α-SnO [P4/nmm], atomically thin sheet, 1L
functional: PBE+D3(BJ)
cleavage energy: 0.55 J/m2

ordered Ga$_{0.25}$Sc$_{0.5}$In$_{0.25}$N [P1]
functional: PET-MAD-S 1.6+D3(BJ) (machine-learned potential)
remark: doubtful: it relaxed to a cell whose proportions differ from the given one's by over 8%
volume: 13.3 Å³/atom

ordered CdSe$_{0.25}$S$_{0.75}$ [P$\bar{4}$3m]
functional: r²SCAN
electron effective mass: 0.13 m_e

trirutile MgSb$_{2}$O$_{6}$, N$_{O}$ defect (site 1 of 2), 1 in every 24 substituted
functional: r²SCAN
substitution energy: 4.65 eV

ordered Ge$_{0.1875}$Si$_{0.8125}$ [Cm], Va$_{Ge}^{0}$ defect (site 3 of 3), 32-atom supercell, Si-rich conditions
functional: PBE
formation energy: 3.45 eV

Si$_{6}$Ge$_{3}$CSn$_{2}$ [Cm]
functional: PBE
volume: 21.5 Å³/atom

MoSeTe [Pmma], sheet, 2 layers
functional: PBE+D3(BJ)
cleavage energy: 0.58 J/m2

RuPdNiSi$_{6}$ (ruthenium palladium nickel silicide) [I4mm], (100) facet, film thickness 5.9 Å
functional: PBE
surface energy: 1.19 J/m2